Calculated properties

Zr3Ti3Sn2Ge (P-62m) by PET-OMat-S (machine-learned potential) → enthalpy of formation -0.6 eV atom⁻¹
CsNa2Bi (R-3m) by r²SCAN → enthalpy of formation -0.5 eV atom⁻¹
Ga4HgInS8 (P-42m) by PET-MAD-S 1.6 (machine-learned potential) (remark: doubtful: it relaxed to a cell whose proportions differ from the given one's by over 8%) → enthalpy of formation -0.7 eV atom⁻¹
BaCaHgP2 (P1), ordered, space group P1, 57% unlike pairs by PET-MAD-S 1.6+D3(BJ) (machine-learned potential) → enthalpy of formation -1.0 eV atom⁻¹
AgAl6Cu2Ni (P3m1) by r2SCAN+rVV10 → enthalpy of formation -0.2 eV atom⁻¹
AuCo2Cu2In (P3m1) by r²SCAN (remark: doubtful: it includes the strain energy of another functional's geometry) → enthalpy of formation 0.2 eV atom⁻¹
Bi2S7Sr2 (Imma) by r²SCAN → enthalpy of formation -0.8 eV atom⁻¹
F4NiSr (Cmcm) by SOGGA (remark: doubtful: it includes the strain energy of another functional's geometry) → enthalpy of formation -2.7 eV atom⁻¹
C16H15 (P-1) by HSE06+D3(BJ) (remark: doubtful: the cell isn't fully relaxed) → enthalpy of formation -0.1 eV atom⁻¹
Sr3Fe2O5 (Cmmm) by r²SCAN → enthalpy of formation -2.3 eV atom⁻¹
La2Mg4PtZn (Amm2) by r2SCAN+SOC → enthalpy of formation -0.5 eV atom⁻¹
PdNi5 (C2/m), spins ferromagnetic by PBEsol → enthalpy of formation 0.0 eV atom⁻¹
CrIr2Te4 (C2/m) by PBEsol → enthalpy of formation -0.2 eV atom⁻¹
Ba3Lu2Se6 (I4/mmm) by MS0 → enthalpy of formation -2.1 eV atom⁻¹
Ca2Mg2Se5Sn (I4mm) by r²SCAN → enthalpy of formation -1.5 eV atom⁻¹
Ba4I2OPt (P2/m) by mBEEF (remark: doubtful: it includes the strain energy of another functional's geometry) → enthalpy of formation -1.7 eV atom⁻¹
Ag2Al3Co (P4/mmm) by PBEsol → enthalpy of formation -0.2 eV atom⁻¹
Ni4AgGa (Cmmm) by MACE-MPA-0 (machine-learned potential) → enthalpy of formation 0.0 eV atom⁻¹
Mg3S8V2 (R-3m) by r²SCAN → enthalpy of formation -1.0 eV atom⁻¹
ordered PbMg0.5Zn0.5S2 (Pmmm) by PBEsol → enthalpy of formation -0.6 eV atom⁻¹
CrNi2Se4 (P-42m) by r2SCAN+rVV10 → enthalpy of formation -0.3 eV atom⁻¹
BiCu2ScSe4 (Amm2) by r²SCAN → enthalpy of formation -0.7 eV atom⁻¹
Pd3Sb2Sn3 (R-3m) by SOGGA11 (remark: doubtful: it relaxed to a cell whose proportions differ from the given one's by over 8%) → enthalpy of formation -0.2 eV atom⁻¹
As4N3O6Rb (P6/mmm) by SOGGA (remark: doubtful: it includes the strain energy of another functional's geometry) → enthalpy of formation -1.0 eV atom⁻¹
Ir2O8RuW (Cmm2) by AM05 (remark: doubtful: it includes the strain energy of another functional's geometry) → enthalpy of formation -1.1 eV atom⁻¹
Mn5PdCo6 (Cmmm) by r²SCAN → enthalpy of formation -0.1 eV atom⁻¹
Au4Ga (I-42m) by BEEF-vdW → enthalpy of formation 0.0 eV atom⁻¹
CCoGaMo (P6_3mc) by PBEsol → enthalpy of formation -0.2 eV atom⁻¹
Pb2ZrTiO6 (P4/mmm) by LDA → enthalpy of formation -2.7 eV atom⁻¹
AgInSn (C2/m) by PBEsol → enthalpy of formation 0.0 eV atom⁻¹
Rb2PbSn2Se4 (C2/m) by PBEsol → enthalpy of formation -0.7 eV atom⁻¹
CoRu (Pmma) by BEEF-vdW (remark: doubtful) → enthalpy of formation 0.1 eV atom⁻¹